Simulation summary

Task: estimate the PBE result for GeSn2N4 [P2_1/m] (+2% (001) biaxial strain).
Answer: V/N 16 Å^3/atom

Task: estimate the PBEsol result for ordered CoGe0.4Si0.6 [P4/mmm] (+0.75% (001) biaxial strain).
Answer: density of states N(E) averaged over approximately E_F ± 0.2 eV 0.671 states/eV per atom, near-E_F spin polarization -28.74 %, largest single-site spin moment (m_max) 0.550 μ_B, strain energy per atom 1.008 meV/atom and average of the two in-plane principal stresses (tension taken as positive) 1.537 GPa

Q: What does LAK give for RuIr2NbO8 [Imm2]?
A: The calculated bandgap is 0.0 eV.

Task: estimate the PET-OMat-S (machine-learned potential) result for HfZr4C2N3 [R-3m] (+3.6% uniaxial strain parallel to [0001]).
Answer: V/N 13 Å^3/atom